First-principles data

We ran DFT (PBEsol) on monoclinic HfO2 in P21/c (remark: doubtful: it includes the strain energy of another functional's geometry) and found that its total energy relative to the CaF₂-type structure is -69.33 meV/atom.